Computed values

CuInO [P3] was studied in DFT (r2SCAN), where its atomic volume equals 14 A^3/atom. B₄Si₃ [Cmcm] was studied in DFT (r2SCAN), where its atomic volume equals 12 A^3/atom.